amorphous InGaZnO4, Ga atom (bonded to 4 O; 3.35 Å from the defect) at an O vacancy holding one H (charge -1; as H on metal; the missing O was bonded to 2 In and 1 Zn; nearest metals In at 1.9 Å, Zn at 2.2 Å, In at 2.2 Å, Ga at 3.3 Å and Ga at 3.6 Å)
functional: LAK on r²SCAN geometries
remark: such values missed their lab check; a learned potential made the glass; it may ionize in a larger cell; metals trap two of the electrons, and in HSE06 such forms are almost never as stable as charge +1; includes a lasting rearrangement of the glass
C_Q(⁷¹Ga): -11.4 MHz